Computed values

| Formula | Symmetry | Theory | 3D migration barrier of interstitial H (HSE06) [eV] |
|---|---|---|---|
| aluminum vanadium oxide (AlVO₃) | R3̄ | a search for hops corrected in HSE06 (with a learned potential, which alone relaxed some or all structures) | 0.812 |